Calculated properties

According to r²SCAN, a Si dangling bond (backed by two O and one Si) near the interface of SiO2 on Si(111) (1.4 Å into the amorphous SiO2 from interface 1, total charge +1, reaction: Si-H → bare Si + H in a nearby bond) (remark: one path at one site in one model; the same calculation in HSE06 missed its lab check) has a transition-state energy relative to the neutral passivated site and a hole at the Si valence-band maximum of 2.96 eV and an E_FS relative to neutral passivated site + hole at Si VBM of 2.53 eV.